Simulation summary

adsorbed Co5 cluster on an α-cristobalite SiO₂(101) slab with areal densities of 2.4 nm⁻² for OSi(CH3)3 and 2.4 nm⁻² for OH, energetically best mounded or standing shape by r²SCAN+rVV10 (remark: may include a change of the surface itself; an atom lies within the surface) → min. d(Co–Co), intracluster 2.25 angstrom, shortest distance to a surface H atom 1.86 angstrom, net Bader charge of the cluster 0.23 e, Σm_Hirshfeld over the cluster atoms (spin only) 10.8 μB, E_adh (vs. isolated cluster at its as-adsorbed geometry, positive if bound) 1.87 eV
Co2 cluster adsorbed on clean AlN(101̄0), minimum-energy surface-parallel geometry by r²SCAN+rVV10 → min. d(Co–Co), intracluster 2.46 angstrom, shortest distance to a surface N atom 2.17 angstrom, net Bader charge of the cluster -0.16 e, Σm_Hirshfeld over the cluster atoms (spin only) 4.0 μB, E_adh (vs. isolated cluster at its as-adsorbed geometry, positive if bound) 4.65 eV
cluster of 6 Co atoms on Si(111) with each top Si atom bonded to one CH₃, minimum-energy surface-parallel geometry by r²SCAN+rVV10 (remark: may include a change of the surface itself; an atom lies within the surface; the lowest form lies wholly beneath the top layer; the flat form isn't level) → min. d(Co–Co), intracluster 2.54 angstrom, shortest distance to a surface Si atom 2.18 angstrom, Σm_Hirshfeld over the cluster atoms (spin only) 2.5 μB, E_adh (vs. isolated cluster at its as-adsorbed geometry, positive if bound) 15.76 eV
cluster of 5 cobalt atoms on a bare (101̄0)-oriented wurtzite ZnO substrate, energetically best mounded or standing shape by r²SCAN+rVV10 → min. d(Co–Co), intracluster 2.24 angstrom, shortest distance to a surface O atom 1.97 angstrom, net Bader charge of the cluster 1.11 e, Σm_Hirshfeld over the cluster atoms (spin only) 10.1 μB, E_adh (vs. isolated cluster at its as-adsorbed geometry, positive if bound) 6.35 eV